[GW (G0W0@r2SCAN)] Si₁₅O₈N₁₄ (space group Cmc2₁), start: r²SCAN: calculated band-gap energy = 2.1 eV
[r2SCAN] intermetallic Ti₂Mo₂Ru (space group I4/mmm), (112) slab: E_surf = 3.0 J/m^2
[r2SCAN] Zr5Pt2In4 (space group Pnnm), (310) surface: E_surf = 1.5 J/m^2
[r2SCAN] TiFeCo (space group Imma): calculated band-gap energy = 0.0 eV
[r2SCAN+rVV10] SnLa₂Sb₂Te₂Se (space group P4/nmm): V/N = 30 Å³/atom
[PBE0] Li2CaLuMgAlN4 (space group P21/c): net spin moment = 0.0 Bohr magnetons per atom
[r2SCAN] La2Pb5Sn3 (space group P4/mmm), (115) surface: vacuum work function = 3.6 eV
[r2SCAN] bismuth magnesium selenide (Bi₂MgSe₄) (space group P4₁22): bulk modulus K = 44 GPa
[r2SCAN+rVV10] In₂Sr₉As₆Te₃ (space group C2/m), V_Te× defect: vacancy-induced Δμ_tot = 0.87 μB
[r2SCAN] NiPtGe (space group P4/nmm), (111) surface, no spin: vacuum work function = 5.0 eV
[r2SCAN] strontium silver oxide (Sr₂Ag₂O₅) (space group P4₂/m): enthalpy of formation = -1.5 eV atom⁻¹
[HSE06] Tl3Ga3(TeO6)(AsO4)2 (space group P321): calculated direct gap Eg^dir = 3.62 eV, calculated Eg^SOC = 3.57 eV, theoretical density = 6.39 g/cc, decomposition energy (negative if stable) = 18 meV atom⁻¹